Computed values

ZnBeTe2 [#122], negative charge carriers (e⁻) by HSE06 + SOC → maximum power factor divided by relaxation time at 300 K with a Seebeck coefficient magnitude of at least 100 μV/K 8.1 ×10¹⁰ W/(m K² s)
alpha-GeTe [R3m] by r2SCAN+rVV10 → rms displacement of Ge along c at 298 K 0.112 Å, root-mean-square displacement of germanium perpendicular to the c axis at 298 K 0.118 Å, rms displacement of Te along c at 298 K 0.108 Å, root-mean-square displacement of tellurium perpendicular to the c axis at 298 K 0.101 Å
Sc4CoNi2Au [#166], 197Au Mössbauer parameters by r²SCAN → Mössbauer quadrupole splitting of gold -0.56 mm/s, V_zz at the Au nucleus -5.33 ×10²¹ V/m², asymmetry parameter η of the Au EFG tensor 0.00
rhombohedral AgBiSe2 [R-3m], Se on Bi's site by HSE (remark: further charges may be stable) → (+/-) defect level above the top of the valence band 0.21 eV, (+/-) defect level below the bottom of the conduction band 0.51 eV
ScIrZn2 [#59], 193Ir Mössbauer parameters by r²SCAN → Mössbauer quadrupole splitting of iridium 2.10 mm/s, V_zz at the Ir nucleus 13.5 ×10²¹ V/m², asymmetry parameter η of the Ir EFG tensor 0.21
In (101) bonded to Mg-ended KMgF3 (001) by r2SCAN+rVV10 → interfacial distance 3.01 Å
Rh7Ga [#225] by r²SCAN → energy of the lowest-lying plasmon 21.74 eV
Ti5CrMn4 [P4/mmm] by r²SCAN → V_zz at the Cr nucleus 2.11 ×10²¹ V/m², asymmetry parameter η of the Cr EFG tensor 0.00, abs(C_Q) for Cr 7.64 MHz, highest pure quadrupole resonance frequency of chromium 3.82 MHz
Rb3MgHg2Cl9 [#164] by r2SCAN+rVV10 → abs(C_Q) for Hg 4.59 MHz, highest pure quadrupole resonance frequency of mercury 2.30 MHz
Ti2PtAgAl2 [P-6m2] by r²SCAN → V_zz at the Pt nucleus 16.2 ×10²¹ V/m², asymmetry parameter η of the Pt EFG tensor 0.00
Fd-3m La2Hf2O7(110) on Fm-3m PbSe(110) by r2SCAN+rVV10 with HSE06 band edges (remark: this method missed its lab check) → E_c(film) - E_c(substrate) 3.26 eV
NbPdAu [#107] by r²SCAN → V_zz at the Au nucleus -2.86 ×10²¹ V/m², asymmetry parameter η of the Au EFG tensor 0.00, abs(C_Q) for Au 37.8 MHz, highest pure quadrupole resonance frequency of gold 18.9 MHz